Calculated properties

Task: estimate the harmonic transition-state theory on r2SCAN+rVV10//rev-vdW-DF2 result for the step from cyclo[CCCH2CH2CCH(O)CH2CH2]* and O* (initial state) to cyclo[CCCH2CH2CH(O)CCH2CH]* and OH* (final state) on the Ir(100) facet (remark: the same calculation in rev-vdW-DF2 missed its lab check on barriers).
Answer: log10 of the forward rate constant in s⁻¹ at 200 °C, per site at unit coverages -3.9, log10 of the forward rate constant in s⁻¹ at 300 °C, per site at unit coverages -0.9, log10 of the forward rate constant in s⁻¹ at 400 °C, per site at unit coverages 1.2 and log₁₀(k_−1/s⁻¹), reverse step, per site with θ = 1 for each reacting adsorbate, T = 300 °C -4.0